compound, space group, functional, electronic permittivity by r2SCAN, measured
Al6Ca2O11, "C2/m, no. 12", r²SCAN, 3.06, -
Ta3AsO10, "P1, no. 1", r²SCAN, 5.02, -
NaLi4Mg4Zn6Al5Te20, I-4, r²SCAN, 6.03, -
AlLiS2, "I-42d, no. 122", r²SCAN, 4.00, -
Mg2TaN3, C2/c, r²SCAN, 8.00, -
Si39C41, Pm, r²SCAN, 6.66, -
Ca23HgSb8B8O24, "P3, no. 143", r²SCAN, 5.43, -
Ti2LaNaO6, "R32, no. 155", r²SCAN, 5.87, -
Zn20Ge2Si18AsN39, "P1, no. 1", r²SCAN, 5.04, -
HfSr2O4, "P4_2/ncm, no. 138", r²SCAN, 3.76, -
2H-WS2, P63/mmc, r²SCAN, 10.57, "WS2 (3R, R3m): electronic permittivity 19 (in the basal plane, 298 K, derived from reflectance at 0.83 um)"
BaGa2Te4, Cccm, r²SCAN, 7.55, -
Tl4Sr8AlNb10ReO40, P4/m, r²SCAN, 4.68, -
PNF2, "Cmc2_1, no. 36", r²SCAN, 2.29, -
ZrTl2O5, "Pnma, no. 62", r²SCAN, 5.97, -
K3SiPo3, "C2/c, no. 15", r²SCAN, 5.73, -